Computed values

Calculations on Zn<sub>2</sub>TeS in #8 with r2SCAN yield a magnetic moment per atom of 0.00 Bohr magnetons per atom.
With r2SCAN+U, we obtain for BaLa2O4 in R-3m a magnetic moment per atom of 0.00 Bohr magnetons per atom.
With r2SCANh, we obtain for Ta<sub>14</sub>HfUAg<sub>16</sub>O<sub>48</sub> in #146 a magnetic moment per atom of 0.00 Bohr magnetons per atom.
With r2SCAN+U+rVV10, we obtain for Ni2Mo3O11 in P-1 a magnetic moment per atom of 0.00 Bohr magnetons per atom.
With r2SCAN+rVV10, we obtain for LiAlC<sub>2</sub>O<sub>6</sub> in #148 a magnetic moment per atom of 0.00 Bohr magnetons per atom.
Calculations on Sc<sub>8</sub>KB<sub>12</sub> in #51 with r2SCAN+rVV10 yield a magnetic moment per atom of 0.00 Bohr magnetons per atom.
With r2SCAN, we obtain for Zr<sub>2</sub>Ge<sub>2</sub>SbTe in #129 a magnetic moment per atom of 0.00 Bohr magnetons per atom.
Calculations on Pa<sub>3</sub>CsO<sub>8</sub> in #63 with r2SCAN+rVV10 yield a magnetic moment per atom of 0.00 Bohr magnetons per atom.
With r2SCAN, we obtain for NbTa in #65 a magnetic moment per atom of 0.00 Bohr magnetons per atom.
Calculations on CdI2-type IrTe<sub>2</sub> with rev-vdW-DF2 yield a magnetic moment per atom of 0.00 Bohr magnetons per atom.
With r2SCAN+rVV10, we obtain for LaTl<sub>2</sub>P<sub>2</sub>S<sub>7</sub> in #12 a magnetic moment per atom of 0.00 Bohr magnetons per atom.
Calculations on MoW<sub>6</sub>Se<sub>6</sub>S<sub>8</sub> in #146 with r2SCAN+rVV10 yield a magnetic moment per atom of 0.00 Bohr magnetons per atom.